Within r2SCAN, epsilon-Fe5Al8 is found to have a net moment of 0.0 μB/atom.

C7H6OS (P-1, #2) was studied in r²SCAN+rVV10, where its mean Bader charge (C) equals 0.06 e, its mean Bader charge (H) equals 0.08 e, its mean Bader charge (O) equals -1.23 e and its mean Bader charge (S) equals 0.30 e.

Within r2SCAN, Au1 Ni14 Rh1 (Amm2, #38) is found to have a states at Fermi level with spin-orbit coupling of 0.98 per eV per atom.

AuSn3 (I4/mmm) was studied in r2SCAN, where its absorption of a small sphere in water (400 to 700 nm) equals 5.7 μm²/μm³ and its absorption of a small sphere in water (700 to 1350 nm) equals 1.8 μm²/μm³.